Calculated properties

We ran PET-OMat-S (machine-learned potential) on Fe6TlGe (P4/mmm) and found that its bulk modulus B is 120 GPa. We ran MACE-MPA-0 (machine-learned potential) on MnCo4Fe4 (I4/mmm) and found that its bulk modulus B is 126 GPa.